tetragonal PbZnSn2Sb4 (space group #82), under 4.5 GPa pressure by r²SCAN => lattice constant a 6.456 Å, lattice constant c 12.60 Å, density 6.303 g/cm³, mean distance to the nearest neighbour 2.680 Å, mean distance from the Pb site to its 4 nearest neighbours 2.965 Å
trigonal CsZnBiF6 (space group #149), -0.5% isotropic strain within the (10-10) plane by TASK => calculated band gap 6.42 eV
Heusler ScPd2In (space group #225) by r²SCAN (remark: without LO-TO splitting) => highest zone-center phonon 211 cm⁻¹
orthorhombic SnGeSeTe (space group #26) by HSEsol => calculated band gap 0.87 eV
trigonal In5GaP6 (space group #156) by PET-MAD-S 1.6 (machine-learned potential) (remark: without LO-TO splitting) => highest zone-center phonon 361 cm⁻¹
MgHg2Se2Te (space group Cm) by WC (remark: doubtful: it includes the strain energy of another functional's geometry) => formation energy -0.52 eV per atom
tetragonal LaY3Fe4C4 (space group #107) by PBEsol => formation energy -0.32 eV per atom
rhombohedral Sr4As2HBr (space group #166) by LDA (remark: doubtful) => electron effective mass 0.68 electron masses